DFT results

At the AM05 level, Sn4Si3 (R3m) (remark: doubtful: it includes the strain energy of another functional's geometry) shows an E_form of 0.16 eV/atom.
According to DFT (PBEsol), ordered Si0.375Ge0.625 (P-43m, cubic) has an E_form of 0.02 eV/atom.